Boltzmann equation in r2SCAN+rVV10 gives the Ba-Mg-Bi compound BaMg$_2$Bi$_2$ [Pnma] (temperature: 300) a r2SCAN BTE lattice thermal conductivity at room temperature, averaged over x, y and z of 1.19 W/(m·K), a r2SCAN BTE phonon thermal conductivity κ$_{ph}$ in the direction of poorest heat conduction at room temperature of 0.83 W/(m·K), an anisotropy factor κ$_{lat}$(max)/κ$_{lat}$(min) at room temperature from the BTE with the r2SCAN meta-GGA of 2.10, an average frequency-normalised phonon linewidth at room temperature (Boltzmann transport, r2SCAN) of 1.41 % and a relative coherence contribution to the lattice thermal conductivity at room temperature (BTE, r2SCAN) of 7.31 %.
r2SCAN meta-GGA gives the Pa-Tc-Sn compound PaTcSn [P$\bar{6}$2m] an E$_f$ of -0.33 eV atom⁻¹.
r2SCAN meta-GGA predicts that the (100) surface of LiMg2Ag [Fm-3m] has a γ$_{surf}$ of 0.90 J m⁻².
r2SCAN, intrinsic part, bands filled at 300 K predicts that InBi3 [P4/nmm] has a r2SCAN spin Hall conductivity with spin polarization parallel to the spin current of 134 ħ/e S/cm and a σ$_{SH}$ (r2SCAN) of 366 ħ/e S/cm.
phonons alone in r2SCAN, at 300 K predicts that the Ni-Be-Al compound NiBeAl$_3$ [Cmcm] (spin-orbit: if heavy) has an intrinsic (phonon-limited) resistivity ρ$_e$-ph at room temperature (r²SCAN plus SOC correction, if any) of 9.99 micro-ohm cm and a conduction-electron mean free path at room temperature calculated with r2SCAN plus any correction for spin-orbit interaction of 18.8 nm.
r2SCAN meta-GGA gives a (1 0 5)-oriented surface of V-Mo compound V$_2$Mo [I4/mmm] a workfunction of 4.32 eV.
r2SCAN+rVV10, from the Fermi surface predicts that Li$_3$SrTa$_4$O$_{12}$ (lithium strontium tantalum oxide) [Im$\bar{3}$] has a mean plasma energy ħω_p of 2.74 eV.
HSE06 hybrid DFT gives RbAg2I3 [Pmn21] a computed min. direct gap of 2.86 eV.
r2SCAN+rVV10 predicts that NaCl-type LaP(1 0 0) has a workfunction of 3.84 eV.
r2SCAN meta-GGA predicts that hexagonal ZnIn$_2$S$_4$ [P$\bar{3}$m1] has an ε$_∞$ (r2SCAN) of 6.12. When ZnIn2S4 (layered) is measured, the electronic permittivity is 6 (in the basal plane, 300 K, infrared).
r2SCAN meta-GGA predicts that the (321) surface of La2W2O9 [I213] (remark: perhaps lowered by a distortion) has a γ$_{surf}$ of 0.86 J m⁻².
r2SCAN+U gives GdTiMoO$_6$ (gadolinium titanium molybdenum oxide) [P2$_1$2$_1$2$_1$] (remark: the magnetic order is undecided) a magnetization M of 0.00 μB per atom.
DFT-LDA gives B2 Mg1 Si2 [P$\bar{3}$m1] a bulk modulus B of 128 GPa.
Boltzmann transport with scattering in proportion to the density of states (r2SCAN's bands fitted to HSE06's, with spin-orbit coupling) gives full-Heusler Fe2TiGe [Fm-3m] (temperature: 600, bands: hse06, doping: 21) a thermopower at 600 K for electron doping of 10²¹ cm⁻³ in the DOS scattering model of -268 μV/K and a Seebeck coefficient at 600 K and a hole concentration of 10²¹ cm⁻³ with a scattering rate proportional to the density of states of 38 μV/K.
r2SCAN+D4 gives Cd1 Si1 Te3 [P$\bar{3}$1m] a bulk modulus B of 23 GPa.
r2SCAN meta-GGA predicts that a (1 0 0)-oriented surface of Cu$_3$CoAl$_2$O$_6$ (copper cobalt aluminum oxide) [C2/m] (no spin) has a γ$_{surf}$ of 1.19 J m⁻².
r2SCAN, of the electrons alone, at long wavelengths predicts that Ca$_3$Ti$_2$O$_7$ (calcium titanium oxide) [Pbcn] has an optical anisotropy Δn of 0.037 and a refractive index n of 2.188. In experiments on Ca3Ti2O7 (Cmc21), the refractive index is 2.16 (at 589 nm, along c).
r2SCAN meta-GGA gives a (1 1 1)-oriented surface of BaPd$_2$Sb$_2$ (barium palladium antimonide) [P4/nmm] a workfunction of 3.75 eV.
r2SCAN meta-GGA gives the (10-18) surface of V3MoN4 [P63/mmc] a γ$_{surf}$ of 2.62 J m⁻².
r2SCAN meta-GGA gives MnCo2Ni [Fm-3m] a G of 82 GPa and a Young modulus of 213 GPa.
r2SCAN+U predicts that Na$_2$CuO$_2$ (sodium copper oxide) [Immm] has a site magnetic moment (max.) of 0.63 μB, a μ_0M_s of 0.00 T and an energy advantage of parallel spin alignment over the best alternative arrangement of -7 meV per magnetic atom.
HSE06 hybrid DFT predicts that Al1 Ga2 Li1 Mg6 Te9 [Cm] has a computed band gap of 0.93 eV.
r2SCAN meta-GGA gives Tm2SnS5 [Imm2] an average volume per atom of 25.4 A^3/atom.
anisotropic Eliashberg theory in PBEsol gives PaSn4 [P4/mmm] an anisotropic Eliashberg T$_c$ of 0.0 K.
r2SCAN meta-GGA gives Ge1 Mg2 N4 Sn1 [Pmn2$_1$] (remark: without LO-TO splitting) a highest-frequency Γ mode without LO–TO splitting of 729 cm⁻¹.
r2SCAN with the gap of HSE06, with independent particles gives Al1 As1 Ge2 In2 Li2 [Cc] a film k at 365 nm of 2.50 and a real part of the film's complex refractive index at 365 nm of 4.10.
r2SCAN meta-GGA predicts that H6 P6 Si22 Zn1 [R$\bar{3}$] has a D$_{calc}$ of 1.98 g cm⁻³ and an atomization energy per atom of 3.96 eV atom⁻¹.
the Boltzmann equation for a metal (r2SCAN, scaled by Ziman's formula, with PBEsol's spin-orbit correction) predicts that the Ta-Nb-Ga-Al compound Ta$_2$Nb$_4$GaAl$_3$ [Amm2] (spin-orbit: if heavy) has a ρ$_{ph}$(77 K) from Ziman's formula (r2SCAN, with any SOC correction) of 2.68 micro-ohm cm.
r2SCAN meta-GGA gives C1 S1 Y2(10$\bar{1}$4) [P6$_3$/mmc] a γ$_{surf}$ of 1.35 J m⁻².
Boltzmann equation in PET-MAD, on a structure that the potential relaxed and DFT didn't predicts that RbYHf$_2$N$_4$ (rubidium yttrium hafnium nitride) [R$\bar{3}$m] (temperature: 300) has a κ$_C$/(κ$_P$ + κ$_C$) at room temperature (phonon BTE, ML potential) of 2.26 %, a fractional four-phonon scattering rate Γ$_4$/Γ$_{tot}$ of heat-carrying phonons at room temperature from the Boltzmann transport equation (BTE) using an ML interatomic potential of 12.7 %, a MLIP-BTE mean free path Λ$_{50}$ at 50% thermal conductivity accumulation at room temperature of 20.3 nm, a κ$_L$ along a at room temperature (MLIP, BTE) of 11.45 W/(m·K), a bb component of the lattice thermal conductivity tensor at room temperature (BTE with MLIP force constants) of 11.45 W/(m·K) and a phonon thermal conductivity along the c axis at room temperature from the BTE with an ML potential of 4.80 W/(m·K).
r2SCAN meta-GGA gives MgSc$_2$S$_4$ (magnesium scandium sulfide) [Fd$\bar{3}$m] a G of 29 GPa and a Young modulus of 78 GPa.
r2SCAN meta-GGA predicts that Ta2CS2 [P-3m1] has an intermediate principal plasma energy normalized to the largest of 1, a planar-surface α$_s$ of 47 %, a luminous transmittance in daylight (10 nm film) of 38 %, a localized surface plasmon resonance quality factor −ε$_1$/ε$_2$ at 633 nm of 0.00, a R(633 nm) of 54 % and a reflectance contrast between polarisations at 633 nm of 15 points.